Calculated properties

| formula | symmetry | theory | result |
|---|---|---|---|
| InAlS2 | C2/c | r2SCAN+rVV10 | ρ 3.49 g/cm3; E_hull (compound itself excluded from the hull) 79 meV/atom; energy of cohesion 4.06 eV atom⁻¹ |
| BaLa2O2 | I4/mmm | r2SCAN+rVV10 | ρ 4.45 g/cm3; E_hull (compound itself excluded from the hull) 66 meV/atom; energy of cohesion 5.71 eV atom⁻¹; DOS at the Fermi level 0.51 per eV per atom |
| zirconium diarsenide | Pnma | r²SCAN | ρ 6.95 g/cm3; E_hull (compound itself excluded from the hull) -71 meV/atom; energy of cohesion 4.77 eV atom⁻¹; DOS at the Fermi level 0.12 per eV per atom |
| TiNb3O4 | P-3m1 | r²SCAN | ρ 7.52 g/cm3; E_hull (compound itself excluded from the hull) 505 meV/atom; energy of cohesion 6.29 eV atom⁻¹; DOS at the Fermi level 0.47 per eV per atom |